DFT results

Calculations on ScGe2SbSe2S3 [Cm] with DFT-PBEsol (remark: doubtful) yield an electron effective mass of 0.21 electron masses.
Calculations on CuAu-type copper gallium sulfide with DFT (r2SCAN) yield an electron effective mass of 0.17 electron masses. In experiments on CuGaS2 (I-42d), the electron mass is 0.13 m_e (phase-shift-difference).
Calculations on the cesium sodium lithium fluoride Cs2NaLi3F6 [C2] with hybrid DFT (HSE06) yield an electron effective mass of 0.53 electron masses.
Calculations on the indium gallium aluminum phosphide In2GaAl3P6 [P31m] with TASK yield an electron effective mass of 0.33 electron masses.
Calculations on KRbIn2As2O [Cm] with TASK yield an electron effective mass of 0.37 electron masses.
With MGGAC, we obtain for CsCa4P2As [P4/mmm] an electron effective mass of 0.74 electron masses.
Calculations on SrTl2O2 [R-3m] with DFT (LDA) yield an electron effective mass of 0.23 electron masses.
With mBJ, we obtain for ordered Mg0.5Cd0.5Se0.75S0.25 [Imm2] (remark: doubtful) an electron effective mass of 0.32 electron masses.
Calculations on KGaC2O6 [R-3] with vdW-DF2 yield an electron effective mass of 1.00 electron masses.
Calculations on Mg2CdZnS4 [P-42m] with DFT (LDA) yield an electron effective mass of 0.20 electron masses.
Calculations on ordered Mg0.5Cd0.5O [I-42d] with TASK yield an electron effective mass of 0.34 electron masses.
Calculations on the cesium mercury hafnium sulfide Cs2Hg3Hf2S8 [P-1] with r²SCAN+rVV10 yield an electron effective mass of 0.53 electron masses.
Calculations on KHSe [I4mm] with TM yield an electron effective mass of 0.39 electron masses.
With DFT (r2SCAN), we obtain for KNa3Pt2H4 [P-4m2] an electron effective mass of 0.40 electron masses.
With LAK, we obtain for the scandium gold oxide ScAuO2 [P6_3/mmc] (-1% equibiaxial strain in (0001)) an electron effective mass of 0.63 electron masses.
With DFT (r2SCAN), we obtain for Mg2Pb3S3Se2 [R-3m] an electron effective mass of 0.31 electron masses.
Calculations on the yttrium scandium indium nitride YSc3InN5 [Imm2] with DFT (r2SCAN) yield an electron effective mass of 0.34 electron masses.
Calculations on Ag2ZrCl6 [R-3] with DFT (LDA) yield an electron effective mass of 1.35 electron masses.
With DFT (r2SCAN), we obtain for Ag2ZnSiS3Se [Cm] an electron effective mass of 0.21 electron masses.
Calculations on Pb3SnSSe3 [Cm] with GLLB-SC (remark: doubtful) yield an electron effective mass of 0.21 electron masses.
With DFT-PBEsol, we obtain for KCdSbI5Br [P1] an electron effective mass of 0.85 electron masses.
Calculations on the scandium indium gallium nitride Sc3In2GaN6 [P-3m1] with r²SCAN+rVV10 yield an electron effective mass of 0.66 electron masses.
Calculations on AgCuGa2S2Te2 [C2] with DFT-PBEsol yield an electron effective mass of 0.06 electron masses.
Calculations on the lanthanum copper tin sulfide LaCuSnS3 [P2_1/m] with hybrid DFT (HSE06) (remark: doubtful: this method may have relaxed the cell to another structure than the given one) yield an electron effective mass of 0.83 electron masses.